Computed values

formula; space group; system; theory; remark; result
Ag2CdSiS4; No. 121; Pt-on-Ag substitution (Pt_{Ag}); r2SCAN, against HSE06's band edges; -; "donor CTL below the CB minimum 1.36 eV; EA − EV 1.33 eV; min(ET − EV, EC − ET) for the deepest defect level 0.77 eV; photon energy ħω_max at the maximum of the defect emission band 0.78 eV; classical capture barrier height in the configuration coordinate diagram 0.27 eV"
ordered Ga0.25Al1.75O3; No. 148; Mn interstitial (Mn_{i}); r2SCAN, against HSE06's band edges; -; "donor CTL below the CB minimum 1.36 eV; EA − EV 6.64 eV; min(ET − EV, EC − ET) for the deepest defect level 3.23 eV"
Ti2Sn3O10; No. 35; Cr-on-Ti substitution (Cr_{Ti}); r2SCAN, against HSE06's band edges; -; "donor CTL below the CB minimum 2.40 eV; EA − EV 1.77 eV; min(ET − EV, EC − ET) for the deepest defect level 1.77 eV"
PdSe2; No. 15; Au interstitial (Au_{i}); a hydrogen-like model (on r2SCAN's band mass); a hydrogen-like estimate; "donor CTL below the CB minimum 0.01 eV; min(ET − EV, EC − ET) for the deepest defect level 0.01 eV"
AlTaO4; No. 60; Al vacancy (V_{Al}); r2SCAN, against HSE06's band edges; -; "donor CTL below the CB minimum 4.34 eV; EA − EV 1.26 eV; min(ET − EV, EC − ET) for the deepest defect level 1.26 eV"
ordered CuIn0.5Ga0.5TeSe; No. 5; Cd interstitial (Cd_{i}); r2SCAN+rVV10, against HSE06's band edges; -; "donor CTL below the CB minimum 0.34 eV; min(ET − EV, EC − ET) for the deepest defect level 0.34 eV"
Ag2CdSnSe2S2; No. 5; Mn-on-Sn substitution (Mn_{Sn}); r2SCAN+rVV10, against HSE06's band edges; -; "donor CTL below the CB minimum 0.73 eV; EA − EV 0.69 eV; min(ET − EV, EC − ET) for the deepest defect level 0.33 eV; photon energy ħω_max at the maximum of the defect emission band 0.60 eV; classical capture barrier height in the configuration coordinate diagram 0.95 eV"
HfTi3O8; P2/c; Ru on Ti's site; r2SCAN, against HSE06's band edges; -; "donor CTL below the CB minimum 2.15 eV; EA − EV 2.75 eV; min(ET − EV, EC − ET) for the deepest defect level 2.15 eV"
InS; Pnnm; Co on In's site; r2SCAN, against HSE06's band edges; -; "donor CTL below the CB minimum 1.78 eV; EA − EV 0.76 eV; min(ET − EV, EC − ET) for the deepest defect level 0.76 eV"
BaSn2S3; No. 11; Ag interstitial (Ag_{i}); r2SCAN+rVV10, against HSE06's band edges; -; "donor CTL below the CB minimum 0.48 eV; EA − EV 1.37 eV; min(ET − EV, EC − ET) for the deepest defect level 0.48 eV"
Ge4Se9; No. 29; As-on-Se substitution (As_{Se}); r2SCAN+rVV10, against HSE06's band edges; -; "donor CTL below the CB minimum 1.63 eV; EA − EV 1.37 eV; min(ET − EV, EC − ET) for the deepest defect level 0.91 eV; photon energy ħω_max at the maximum of the defect emission band 1.11 eV; classical capture barrier height in the configuration coordinate diagram 1.18 eV"
ZnO; -; Au-on-Zn substitution (Au_{Zn}); r2SCAN, against HSE06's band edges; -; "donor CTL below the CB minimum 1.70 eV; EA − EV 1.64 eV; min(ET − EV, EC − ET) for the deepest defect level 0.88 eV"